Calculated properties

an O-vacancy defect with H and F added, near the a-Al$_{2}$O$_{3}$/a-InGaZnO$_{4}$ heterointerface (0.7 Å into the amorphous InGaZnO4 from interface 2) was studied in TASK (remark: one site in one model; one charge is only metastable; the glass itself may hold the carrier; an unsure charge correction; the same calculation in HSE06 missed its lab check), where its (+2/0) charge transition level above the VBM of amorphous InGaZnO$_{4}$ equals 2.67 eV.